Crystal; Space group; Case; Functional; Mean radial shift ⟨Δr⟩ of the defect's first neighbours (negative if inward) [Å]; Largest displacement magnitude among host-lattice atoms [Å]
Os3UB2; P6/mmm; neutral osmium-on-uranium antisite defect (OsU), 36-atom cell; DFT-PBEsol; -0.027; 0.283
AgC2N2H4S; P-1; neutral S vacancy, 60-atom cell; DFT-PBEsol; -0.095; 0.396
Al5Co4V; P4/mmm; neutral vanadium vacancy (Vac_{V}), 40-atom cell; DFT-r2SCAN; -0.037; 0.057
Fe6PtNi5; Cmmm; neutral Fe vacancy (next to 4 Fe, 6 Ni and 2 Pt), 36-atom cell; DFT-r2SCAN; -0.044; 0.097
Sn2CuSeS3; R-3m; neutral copper vacancy (VCu), 28-atom cell; DFT-PBEsol; 0.030; 0.095
In6Au7Sb2; P-3m1; neutral gold vacancy (VAu) (site 2 of 4), 45-atom cell; DFT-r2SCAN; -0.213; 0.275
Al2In2PAs3; P3m1; neutral arsenic-on-indium antisite defect (AsIn) (site 2 of 2), 32-atom cell; DFT-HSE06; 0.014; 0.155
Zn2Cu2Ca3P4; P-3m1; neutral zinc-on-phosphorus antisite defect (ZnP) (4-fold site), 44-atom cell; DFT-r2SCAN; -0.007; 0.121
Hf3Co2Ga4; P3; neutral Co vacancy (next to 3 Ga and 6 Hf), 27-atom cell; DFT-r2SCAN; 0.015; 0.125
Y2Mg6Ca; P-31m; neutral calcium vacancy (VCa), 54-atom cell; DFT-r2SCAN; -0.043; 0.272
Al2GaSc2N5; Imm2; neutral aluminum vacancy (VAl) (site 2 of 2), 50-atom cell; DFT-r2SCAN; 0.391; 0.426
Ti10Si7; P-31m; neutral Ti vacancy (site 2 of 3), 34-atom cell; DFT-r2SCAN; -0.022; 0.151
GaCu2RuSc4; R-3m; neutral gallium-on-scandium antisite defect (GaSc) (next to 4 Cu, 1 Ga, 3 Ru and 6 Sc), 32-atom cell; DFT-r2SCAN; -0.052; 0.161
Lu2ZnO4; C2/m; neutral O vacancy (site 2 of 4), 28-atom cell; DFT-HSE06; -0.052; 0.466
Cr3MoV4; Pmmm; neutral chromium vacancy (Vac_{Cr}) (14-fold site), 32-atom cell; DFT-r2SCAN; -0.008; 0.050
Ti5Al2C2N; R-3m; neutral N vacancy, 40-atom cell; DFT-r2SCAN; 0.064; 0.067
AlInS2; Pnma; neutral aluminum-on-indium antisite defect (AlIn), 32-atom cell; r²SCAN+rVV10; -0.102; 0.121
Si11C; Pmm2; neutral silicon vacancy (VSi) (site 3 of 7), 48-atom cell; DFT-PBEsol; -0.429; 0.937
Pt2S2SeTe; P2/m; neutral selenium vacancy (VSe), 24-atom cell; r²SCAN+rVV10; 0.071; 0.207
ZnPdLa2; P2_1/m; neutral zinc vacancy (VZn), 32-atom cell; DFT-r2SCAN; 0.004; 0.184
Ga5AlN6; C222; neutral N vacancy (next to 1 Al and 3 Ga), 24-atom cell; DFT-r2SCAN; -0.050; 0.092
Zn5Au2Ca; Immm; neutral gold-on-zinc antisite defect (AuZn) (10-fold site), 24-atom cell; DFT-PBEsol; 0.024; 0.150
Ga3In5TeSe7; Pm; neutral gallium-on-selenium antisite defect (GaSe) (site 4 of 7), 32-atom cell; r²SCAN+D3(BJ); -0.299; 0.763
Ru3TaBa4O12; R-3m; neutral barium vacancy (VBa) (site 1 of 2), 40-atom cell; DFT-r2SCAN; 0.040; 0.255